Task: estimate the HSE06 on r²SCAN geometries result for an O atom (bonded to 1 Ga and 2 Zn; 3.78 Å from the defect) at two interstitial H from a split H2 (charge 0; as one H on metal and a hydroxyl; the metals nearest to either H are Zn at 1.6 Å, Ga at 2.4 Å, Zn at 2.5 Å, Ga at 2.6 Å and Zn at 2.7 Å) in amorphous InGaZnO4 of low density (5.53 g/cm³) (remark: such values missed their lab check; a learned potential made the glass).
Answer: ¹⁷O quadrupolar coupling constant C_Q -3.92 MHz

Task: estimate the DFT (r2SCAN) result for an NbOI2-type monolayer of NbOI2 (at +1% biaxial strain, relaxed from a polar start) (remark: not checked against measurements).
Answer: calculated band gap E$_{g}$ 1.24 eV

Task: estimate the DFT (r2SCAN) result for interstitial He in Pd2Si [P-62m] (under 1 bar of He, if no compound forms) (remark: not checked against measurements).
Answer: log10 of the helium solubility (atoms per host atom) at 100 °C -37.7, log10 of the helium solubility (atoms per host atom) at 400 °C -23.8 and log10 of the helium solubility (atoms per host atom) at 800 °C -17.4

Task: estimate the DFT (r2SCAN) result for an In atom (bonded to 5 O; to 6 O without the defect; 2.13 Å from the defect) at an O vacancy (charge 0; the missing O was bonded to 3 In and 1 Zn; nearest metals In at 1.7 Å, Zn at 1.8 Å, In at 2.1 Å, In at 2.6 Å and Zn at 3.5 Å) in amorphous In-Ga-Zn oxide (In:Ga:Zn = 2:1:2) (remark: such values missed their lab check, which had only other elements; a learned potential made the glass).
Answer: ¹¹⁵In nuclear quadrupole coupling constant (C_Q) 201 MHz and η$_{Q}$ 0.36

Task: estimate the PBEsol on r²SCAN+rVV10 geometries result for an MFM capacitor at 0 V (ferroelectric: Pca21 Hf$_{0.5}$Zr$_{0.5}$O$_{2}$ (111), both electrodes: Rh (111)) (6 cation planes thick, ordered alloy, fcc Rh strained to fit the film, abrupt single-domain model, polarization counted from cubic fluorite, with 1 O added for each outermost cation at its top interface, polarized toward the top interface) (remark: not checked against measurements).
Answer: out-of-plane electric field E$_{film}$ (negative if opposed to the polarization P) 4.6 MV/cm

Task: estimate the RPBE//r²SCAN+rVV10 result for the reaction In-O-H* + InMe3 → In-O-InMe2* + CH4 (next cycle's ligand exchange; following O-H* + InMe3 → O-InMe2* + CH4 and then O-InMe2* + H2O → O-InMe(OH)* + CH4 and then O-InMe(OH)* + H2O → O-In(OH)2* + CH4; the grafted In is bonded to one O and one OH of the surface) on (101) face of α-cristobalite (SiO$_{2}$) bearing 4.9 single silanols (≡Si–OH) per square nanometre (in-plane supercell area of 1.63 nm²) (remark: r2SCAN+rVV10 missed its lab check on barriers; other bonds change too; the reference surface relaxed to a lower form; the starting fragment isn't quite the equation's).
Answer: back-reaction barrier from the surface-bound products 2.05 eV

Q: What does r²SCAN+rVV10//rev-vdW-DF2 give for atomic H adsorbed on Ni-terminated δ-Ni2Si(100) (axes b < a < c) precovered with 2.9 CH2CHCH2 per nm² (1.05 nm² cell) (remark: the same calculation in rev-vdW-DF2 missed its lab check on clean surfaces)?
A: The formation energy w.r.t. H$_{2}$ gas is -0.38 eV and the change in E$_{ads}$ with respect to the pristine surface (positive = less strongly bound) is -0.04 eV.

Q: What does DFT (r2SCAN) give for diffusion of the pair of substitutional S and a vacancy on Ru sites along the coincidence interface of RuAl(110) with Ta-terminated WC-type TaN(0001) (6:10 coincidence cell, rotation angle 24.7°, TaN strained by 1.6% and -0.5%) (remark: this method missed its lab check; an idealized interface; the defect's lowest form includes an antisite, and might come apart)?
A: The E$_{seg}$ relative to the same defect in bulk RuAl (negative = bound) is -0.82 eV.

Task: estimate the LAK on r²SCAN geometries result for an In atom (bonded to 6 O at 2.09 to 2.36 Å) (the lower in coupling of 2 such) in amorphous indium gallium zinc oxide with an atomic ratio of In:Ga:Zn = 3:2:1 (pristine, quenched model 5) (remark: such values missed their lab check, which had only other elements; a learned potential made the glass).
Answer: ¹¹⁵In nuclear quadrupole coupling constant (C_Q) -246 MHz

Q: What does r²SCAN molecular dynamics give for the recoil ejection of Ge from the surface of 2×1 reconstructed Si$_{0.5}$Ge$_{0.5}$(100) surface, each dimer atom bearing one H, with F substituted for H at a density of 4.9 per square nanometre (kick along the outward normal to the Ge atom, which has 2 Ge-Si and 1 Ge-Ge bonds to the surface and lies 2.62 Å below the highest atom, 1.22 nm² cell at 0 K, one trajectory after a recoil of 7.486 eV)?
A: The kinetic energy of Ge along the surface normal at t = 11.8 fs is 6.81 eV, the kinetic energy of Ge along the surface normal at t = 23.8 fs is 5.38 eV, the kinetic energy of Ge along the surface normal at t = 38.8 fs is 3.65 eV, the kinetic energy of Ge along the surface normal at t = 56.8 fs is 2.34 eV, the kinetic energy of Ge along the surface normal at t = 79.3 fs is 1.56 eV and the kinetic energy of Ge along the surface normal at t = 104.8 fs is 1.15 eV.

Task: estimate the r²SCAN with HSE06 band edges result for a cobalt interstitial defect in zircon (ZrSiO$_{4}$) (remark: a lower state may be missing; less sure for a partly filled d or f shell; the host's gap may be too narrow).
Answer: (+2/+1) level relative to the valence band maximum 2.79 eV, (+2/+1) level's depth below the conduction band minimum 3.66 eV, (+1/0) level relative to the valence band maximum 5.20 eV, (+1/0) level's depth below the conduction band minimum 1.25 eV, (0/−1) level relative to the valence band maximum 5.46 eV and (0/−1) level's depth below the conduction band minimum 0.99 eV

Task: estimate the LAK with a full core hole on r²SCAN geometries result for an O atom (of a hydroxyl; neighbours Ga at 1.90 Å (which has 4 O), In at 2.61 Å (6 O); H at 0.984 Å; 0.98 Å from the defect) at interstitial H (charge +1; as a hydroxyl; nearest metals Ga at 2.4 Å, In at 2.6 Å, In at 2.7 Å, In at 2.8 Å and In at 3.1 Å) in amorphous indium gallium zinc oxide with an atomic ratio of In:Ga:Zn = 2:1:3 (remark: such values missed their lab check; a learned potential made the glass).
Answer: E$_{onset}$(with defect) − E$_{onset}$(without defect) for the same atom's O K-edge absorption 1.91 eV and defect-induced shift of the same atom's O K-edge absorption centroid 1.07 eV